Computed values

We ran r2SCANh on BaY2NiO5 [Immm] and found that its largest atom-resolved magnetic moment is 1.60 Bohr magnetons, its magnetization is 0.00 T and its min(E_non-FM) − EFM is -63 meV per magnetic atom.
When ZrInSn [Cmcm] is calculated with DFT-r2SCAN, the net spin moment is 0.00 Bohr magnetons per atom.
When the (110) surface of A15 Zr3Au [Pm-3n] is calculated with DFT-r2SCAN, the surface energy σ is 1.98 J m-2.
We ran r2SCAN+rVV10 on the (331) cubic Zn4SeS3 surface [P-43m] and found that its surface energy σ is 0.83 J m-2.